Simulation summary

r2SCAN run on WGaBiO6 in P-31c, #163 finished: mean Bader basin volume V_Bader of Bi = 17.7 Å3, mean Bader basin volume V_Bader of Ga = 6.9 Å3, mean Bader basin volume V_Bader of W = 8.6 Å3, mean Bader basin volume V_Bader of O = 13.5 Å3
r2SCAN run on Ru2GaGe in P4/mmm finished: mean Bader basin volume V_Bader of Ru = 15.6 Å3, mean Bader basin volume V_Bader of Ga = 10.5 Å3, mean Bader basin volume V_Bader of Ge = 12.2 Å3
r²SCAN+rVV10 run on Rb4As2S5 in Cm, #8 finished: mean Bader basin volume V_Bader of Rb = 28.5 Å3, mean Bader basin volume V_Bader of As = 26.7 Å3, mean Bader basin volume V_Bader of S = 35.8 Å3
r2SCAN run on Mg2Pd5P in Pbam finished: mean Bader basin volume V_Bader of Mg = 5.2 Å3, mean Bader basin volume V_Bader of Pd = 18.5 Å3, mean Bader basin volume V_Bader of P = 14.3 Å3
r²SCAN+rVV10 run on SnLa6As2Te3 in C2/m, #12 finished: mean Bader basin volume V_Bader of La = 24.3 Å3, mean Bader basin volume V_Bader of Sn = 42.9 Å3, mean Bader basin volume V_Bader of As = 36.9 Å3, mean Bader basin volume V_Bader of Te = 43.2 Å3
r2SCAN run on ZnNi3Sc3 in Cmcm, #63 finished: mean Bader basin volume V_Bader of Sc = 11.7 Å3, mean Bader basin volume V_Bader of Ni = 19.8 Å3, mean Bader basin volume V_Bader of Zn = 17.1 Å3
r2SCAN run on VCrLi4Te2O12 in P1, #1 finished: mean Bader basin volume V_Bader of Li = 2.9 Å3, mean Bader basin volume V_Bader of Cr = 7.7 Å3, mean Bader basin volume V_Bader of V = 6.4 Å3, mean Bader basin volume V_Bader of Te = 8.6 Å3, mean Bader basin volume V_Bader of O = 12.6 Å3
r2SCAN run on AgPt3Y4 in R-3m, #166 finished: mean Bader basin volume V_Bader of Y = 15.0 Å3, mean Bader basin volume V_Bader of Pt = 29.7 Å3, mean Bader basin volume V_Bader of Ag = 24.7 Å3
r²SCAN+rVV10 run on C3H6N6O5 in P21/c, #14 finished: mean Bader basin volume V_Bader of C = 5.9 Å3, mean Bader basin volume V_Bader of H = 2.6 Å3, mean Bader basin volume V_Bader of O = 15.0 Å3, mean Bader basin volume V_Bader of N = 12.2 Å3
r2SCAN run on HfNbSi2 in Pmc21 finished: mean Bader basin volume V_Bader of Hf = 13.8 Å3, mean Bader basin volume V_Bader of Nb = 15.6 Å3, mean Bader basin volume V_Bader of Si = 17.5 Å3
r2SCAN run on Sr2P7Br in P213 finished: mean Bader basin volume V_Bader of Sr = 19.6 Å3, mean Bader basin volume V_Bader of P = 23.6 Å3, mean Bader basin volume V_Bader of Br = 37.4 Å3
r²SCAN+rVV10 run on HfHgS2 in R3m, #160 finished: mean Bader basin volume V_Bader of Hg = 34.2 Å3, mean Bader basin volume V_Bader of Hf = 11.9 Å3, mean Bader basin volume V_Bader of S = 26.3 Å3
r2SCAN run on Mn2Ag2GeS6 in C2/m, #12 finished: mean Bader basin volume V_Bader of Ag = 20.1 Å3, mean Bader basin volume V_Bader of Mn = 10.3 Å3, mean Bader basin volume V_Bader of Ge = 10.7 Å3, mean Bader basin volume V_Bader of S = 23.6 Å3
r2SCAN run on NaCeO(AsO4) in C2/c finished: mean Bader basin volume V_Bader of Na = 9.8 Å3, mean Bader basin volume V_Bader of Ce = 16.0 Å3, mean Bader basin volume V_Bader of As = 7.9 Å3, mean Bader basin volume V_Bader of O = 17.7 Å3
r²SCAN+U run on CsKUCl6 in P-31c finished: mean Bader basin volume V_Bader of Cs = 40.4 Å3, mean Bader basin volume V_Bader of K = 22.1 Å3, mean Bader basin volume V_Bader of U = 19.1 Å3, mean Bader basin volume V_Bader of Cl = 36.7 Å3
r²SCAN+U run on Cu2MnV3P6O24 in P1, #1 finished: mean Bader basin volume V_Bader of Cu = 11.6 Å3, mean Bader basin volume V_Bader of Mn = 7.6 Å3, mean Bader basin volume V_Bader of V = 6.9 Å3, mean Bader basin volume V_Bader of P = 2.8 Å3, mean Bader basin volume V_Bader of O = 14.9 Å3